Simulation summary

Compound  Symmetry  Method  Shortest Ag–X distance (X any atom) [Å]
hessite (Ag2Te)  -  DFT (r2SCAN)  2.848
Ag3In  Cm  DFT (PBEsol)  2.812